Computed values

Task: estimate the binary-encounter-Bethe (BEB) theory on Hartree-Fock orbitals with an ωB97M-V threshold result for gaseous SiHMe(OEt) (name: ethoxohydrido(methyl)silicon) (remark: not checked against measurements).
Answer: total electron-impact ionization cross section at 8 eV 0.110 Å², total electron-impact ionization cross section at 10 eV 0.464 Å², total electron-impact ionization cross section at 12 eV 0.769 Å², total electron-impact ionization cross section at 15 eV 1.75 Å², total electron-impact ionization cross section at 20 eV 4.56 Å² and total electron-impact ionization cross section at 30 eV 8.85 Å²